{"formula": "orthorhombic trirubidium phosphate", "sg": "Pnma, #62", "xc": "r²SCAN", "static dielectric constant κ": 6.7}
{"formula": "rhombohedral YBiMg₂O₆", "sg": "R3, #146", "xc": "r²SCAN", "static dielectric constant κ": 12.6}
{"formula": "tetragonal K₂Na(NH₂)₃", "sg": "P4₂/m, #84", "xc": "r²SCAN", "static dielectric constant κ": 8.7}
{"formula": "orthorhombic SrAsF₅", "sg": "Pbcm, #57", "xc": "r²SCAN", "static dielectric constant κ": 12.9}
{"formula": "Li2Sn(OH)6", "sg": "P21/c", "xc": "r²SCAN", "static dielectric constant κ": 5.6}
{"formula": "tetragonal lithium ytterbium fluoride", "xc": "r²SCAN and HSE06", "static dielectric constant κ": 7.6}
{"formula": "monoclinic ZnPSeS₂", "sg": "C2/m, #12", "xc": "r²SCAN and r²SCAN+rVV10", "static dielectric constant κ": 14.1}
{"formula": "orthorhombic DySBr", "sg": "Pmmn, #59", "xc": "r²SCAN and r²SCAN+rVV10", "static dielectric constant κ": 10.0}
{"formula": "spinel Cu₂GeO₄", "sg": "I4₁/amd, #141", "xc": "PBEsol+U", "static dielectric constant κ": 11.1}
{"formula": "ScSe2", "sg": "P-1", "xc": "r²SCAN and r²SCAN+rVV10", "static dielectric constant κ": 15.6}
{"formula": "triclinic Gd₄Zr₃O₁₂", "sg": "P1̄, #2", "xc": "PBEsol", "static dielectric constant κ": 20.7}
{"formula": "monoclinic K₂Cu₂ThS₄", "sg": "C2/m, #12", "xc": "r²SCAN", "static dielectric constant κ": 10.9}
{"formula": "Ca4Al2(CO3)(OH)12·5H2O", "sg": "P1", "xc": "r²SCAN and r²SCAN+rVV10", "static dielectric constant κ": 6.3}
{"formula": "tetragonal Sr₂NiN₂", "sg": "I4/mmm, #139", "xc": "r²SCAN and HSE06", "static dielectric constant κ": 14.7}
{"formula": "tetragonal BaPr₂MnS₅", "sg": "I4/mcm, #140", "xc": "r²SCAN and PBEsol+U", "static dielectric constant κ": 21.8}
{"formula": "orthorhombic Y₃O₄Cl", "sg": "Cmcm, #63", "xc": "r²SCAN", "static dielectric constant κ": 17.1}
{"formula": "triclinic Ba₂Cu₂VF₁₂", "sg": "P1̄, #2", "xc": "r²SCAN+U and HSE06", "static dielectric constant κ": 10.3}
{"formula": "rhombohedral Sr₃ZnPdO₆", "sg": "R3̄c, #167", "xc": "r²SCAN", "static dielectric constant κ": 13.4}
{"formula": "rhombohedral NiPdF₆", "sg": "R3̄, #148", "xc": "r²SCAN+U and HSE06", "static dielectric constant κ": 5.1}
{"formula": "trigonal zinc(II) oxide", "sg": "P3m1, #156", "expt.": "ZnO (P63mc): static permittivity = 9 (300 K, bulk material)", "xc": "r²SCAN", "static dielectric constant κ": 9.2}
{"formula": "AgCrP2Se6", "sg": "C2", "xc": "r²SCAN+rVV10 and PBEsol+U", "static dielectric constant κ": 14.5}
{"formula": "monoclinic MgNiFe₄O₈", "sg": "C2/m, #12", "xc": "r²SCAN+U and HSE06", "static dielectric constant κ": 13.3}
{"formula": "orthorhombic Ba₂CdTe₃", "sg": "Pnma, #62", "xc": "r²SCAN and r²SCAN+rVV10", "static dielectric constant κ": 12.8}
{"formula": "monoclinic Rb₂CuV₂O₄(PO₄)₂", "sg": "P2₁/c, #14", "xc": "r²SCAN and HSE06", "static dielectric constant κ": 8.1}